{"compound": "triclinic K2Sn2TeSe5", "space_group": "P1, No. 1", "method": "PBEsol", "remark": "doubtful: it relaxed to a cell whose proportions differ from the given one's by over 8%", "mh* (harmonic average over directions) [m_0]": 1.453, "modulus of rigidity (Hill average) [GPa]": 5.77, "aggregate Young's modulus Y (VRH) [GPa]": 15.11, "VRH Poisson's ratio": 0.310, "longitudinal wave speed cL in a polycrystal [km s⁻¹]": 2.214}
{"compound": "orthorhombic aluminium tantalate (AlTaO4)", "space_group": "Cmmm, No. 65", "measured": "AlTaO4 (alumotantite, Pbcn): density 7.47 g/cm³", "method": "PBEsol", "crystallographic density Dx [g/cc]": 7.269, "average nearest-neighbor distance [Å]": 1.942, "a-axis lattice constant [Å]": 6.390, "b-axis lattice constant [Å]": 6.517, "lattice constant c [Å]": 2.983, "average distance from the Al site to its 6 nearest neighbors [Å]": 1.935}